r2SCAN + dilute-defect thermodynamics run on ReAl6 (space group Cmcm), 0.2 atomic percent excess rhenium (remark: this method missed its lab check on diffusion in compounds) finished: effective activation energy at 300 °C of diffusion by the Al vacancy, formation plus migration (along c) = 1.47 eV, effective activation energy at 300 °C of diffusion by the Al interstitial, formation plus migration (along c) = 2.06 eV